monoclinic ZrSi₃C₂Ge₂ [Pm]
functional: r2SCAN
mean distance from the Zr site to its 3 nearest neighbours: 2.239 Å